Computed values

We ran r²SCAN+U shifted to the HSE06 gap on Ba₂Mg₂MnF₁₀ (space group No. 12) and found that its direct optical absorption onset E_onset at 1 μm⁻¹ is 7.60 eV, its theoretical blueshift of the absorption onset from the bandgap is 1.83 eV, its direct optical absorption onset E_onset at 10 μm⁻¹ is 9.46 eV, its 589 nm absorption coefficient due to k-conserving transitions is 0.00 per μm and its η_max of an ideal 0.5 μm thick solar cell (direct transitions only) is 0.0 %.